CaPbCu₂F₈ [P4/mcc, No. 124] was studied in r2SCAN+U, where its B_0 equals 82 GPa.

Li₂Mn₃Ga₂Te₈ [P4̄, No. 81] was studied in DFT-r2SCAN, where its E_f equals -0.55 eV/atom.

Tc4Os3Al [P2/m] was studied in DFT-r2SCAN, where its volume equals 14.1 A^3/atom.

ZrAuAl [F4̄3m, No. 216] was studied in the relaxation of a second structure type (r2SCAN), where its DFT bandgap change ΔE_g on going to the ZrBeSi-type phase equals -0.74 eV and its change in volume ΔV/V_0 upon adopting the ZrBeSi prototype structure equals -11.3 %.

Within DFT-r2SCAN, a V₁₂Ni₃Ga₄N₄S(32̄1̄2) slab [R3, No. 146] (spin polarization neglected) is found to have a specific surface energy of 2.44 J/m2.

CoAu₂Mo₂Te₅ [P2₁/m, No. 11] was studied in r2SCAN+rVV10, where its maximum magnetic moment on an individual atom equals 1.64 Bohr magnetons, its saturation magnetic polarisation J_s equals 0.00 T, its Fermi-level spin polarization magnitude equals 0.00 % and its lowest energy among non-FM spin configurations, referenced to FM equals -7 meV per magnetic atom.

NiNb₂N₄ [C2/m, No. 12] was studied in DFT-r2SCAN, where its calculated density equals 5.94 g/cm3, its energy relative to competing phases equals 99 meV/atom, its cohesive energy equals 5.96 eV/atom and its DOS at E_F equals 0.16 per eV per atom.

Mo₁₂Fe₁₂C₅ [F4̄3m, No. 216] was studied in DFT-r2SCAN, where its volume equals 12.2 A^3/atom.

Within r2SCAN+D4, V₇Se₈ [P3̄m1, No. 164] is found to have a B_0 of 83 GPa.

Within DFT-r2SCAN, MgZr2O2N2 [F-43m] is found to have a magnetic moment of 0.00 μ_B/atom.

LaCr₃As₃ [P6₃/mmc, No. 194] was studied in r2SCAN+rVV10, where its calculated density equals 5.83 g/cm3, its energy relative to competing phases equals 184 meV/atom, its cohesive energy equals 4.10 eV/atom and its DOS at E_F equals 0.41 per eV per atom.

Within G0W0 from r2SCAN (with r2SCAN's spin-orbit coupling added), K₂TeSe₃ [P2₁/c, No. 14] is found to have a theoretical spin-orbit-corrected G0W0 minimum direct gap of 3.05 eV and a theoretical difference between the direct and fundamental band gaps (G0W0+SOC) of 0.09 eV.